Computed values

Q: What does TPSSh give for Ca₂CN₂Cl₂ in C2/m?
A: The calculated Eg^dir is 5.784 eV.

Task: estimate the evGW@r²SCAN result for AgCu₂PS₄ in Pmn2₁ (+2.4% uniaxial strain along [010]).
Answer: calculated Eg^dir 2.243 eV

Q: What does HSE give for CdGa₄P₄Se in R3m (+1% uniaxial strain along [0001])?
A: The calculated Eg^dir is 2.075 eV.

Q: What does GGA-PBEsol give for CaGaAlSe₂S₂ in P2₁ (+1.6% biaxial strain in the (010) plane, other dimensions held)?
A: The calculated Eg^dir is 1.253 eV.